With SevenNet-l3i5 (machine-learned potential), we obtain for Fe2Co7Ni (P3m1) (+4.5% biaxial strain in the (0001) plane) an energy relative to the unstrained cell of 45.41 meV/atom and a mean in-plane stress, positive in tension of 11.26 GPa.